an O vacancy near the interface of amorphous Al2O3 on ZnO(11-20), 1.7 Å into the amorphous Al2O3 from interface 1, at a site bonded to 3 Al / hybrid DFT (HSE06) (remark: one site in one model; this method missed its lab check) / Fermi contact coupling of 27Al at the atom carrying the most spin, charge state +1: 656.2 MHz